Simulation summary

Calculations on Hf2ZrSnS8 [P1] with GW (G₀W₀@r²SCAN) yield a calculated direct gap E<sub>g</sub>,dir of 1.795 eV.
Calculations on CuNiY [Pmma, orthorhombic] (-1% biaxial strain in the (100) plane) with r²SCAN+rVV10 yield an average volume per atom of 17 Å³ per atom.
With r2SCAN, we obtain for BiF<sub>8</sub>NaNi<sub>2</sub> [I422, tetragonal] a net magnetic moment μ of 0.3 Bohr magnetons per atom.
Calculations on Hf<sub>2</sub>KO<sub>6</sub>Pb [C2/c, monoclinic] with PBEsol yield an average volume per atom of 17 Å³ per atom.
Calculations on Fe<sub>6</sub>InSb [P4/mmm, tetragonal] (+2.4% biaxial strain in the (001) plane) with r2SCAN yield a net magnetic moment μ of 2.0 Bohr magnetons per atom.
Calculations on SnGeSi4 [Cm] with HSE06 yield a calculated bandgap energy of 0.9 eV.
With LDA, we obtain for C<sub>6</sub>H<sub>8</sub>As<sub>2</sub> [P2<sub>1</sub>/c, monoclinic] (at 2 GPa) a calculated direct gap E<sub>g</sub>,dir of 0.860 eV.
Calculations on BaLaTi2O6 [P4/mmm] (at 5 GPa) with SevenNet-l3i5 (machine-learned potential) yield an average volume per atom of 12 Å³ per atom.